C5H4Br2OS2 (space group C2/c), at 1 GPa by GW (G₀W₀@PBE) -> calculated energy gap 4.1 eV